First-principles data

* TaGe₂ [P6₂22, No. 180]: r²SCAN bulk modulus 163 GPa
* U2Mn2C3 [C2/m]: r²SCAN colour CIELAB (L*) 79, colour CIELAB (a*) 0.00, colour CIELAB (b*) 4, colour CIELAB (C*) 4